First-principles data

PBE run on NaLaTi2O6 (I-42m, tetragonal) finished: lattice constant a = 5.471 Å, lattice constant c = 7.875 Å, density = 4.982 g/cm³, mean distance to the nearest neighbour = 2.078 Å, shortest distance from Ti to its first shell of neighbours = 1.969 Å, longest distance from Ti to its first shell of neighbours = 1.970 Å
LDA run on PbSi5 (P3m1, trigonal), +2.4% uniaxial strain along [0001], other dimensions held finished: density of states within about 0.2 eV of the Fermi level = 0.180 states/eV per atom
PBEsol run on Zr3Ag3Hg2 (Pmm2) finished: lattice constant a = 4.956 Å, lattice constant b = 5.871 Å, lattice constant c = 5.351 Å, density = 10.65 g/cm³, mean distance to the nearest neighbour = 2.901 Å
r2SCAN run on Pb2Cd3ZnSe6 (P4/mmm, tetragonal), at 1.5 GPa finished: change in volume = -2.373 %
LDA run on GeSiS2Se2 (C2, monoclinic) finished: lowest optical phonon at the zone centre (negative if imaginary) = 57.64 cm⁻¹, mean electronic relative permittivity = 7.189, long-wavelength refractive index (mean over directions) = 2.681
LDA run on MoCo2Al (Fm-3m, cubic), +3% uniaxial strain along [001], other dimensions held finished: mean distance to the nearest neighbour = 2.521 Å, shortest distance from Al to its first shell of neighbours = 2.521 Å, longest distance from Al to its first shell of neighbours = 2.521 Å
LDA run on Cu4InGa3O8 (C2/m, monoclinic) finished: lattice constant a = 23.21 Å, lattice constant b = 3.012 Å, lattice constant c = 5.253 Å, density = 6.551 g/cm³, mean distance to the nearest neighbour = 1.860 Å, β of the conventional cell = 102.9 °
PET-OMAD-S (machine-learned potential) run on Ge3Si3N8 (P-6), -2% biaxial strain in the (0001) plane finished: lowest optical phonon at the zone centre (negative if imaginary) = 81.47 cm⁻¹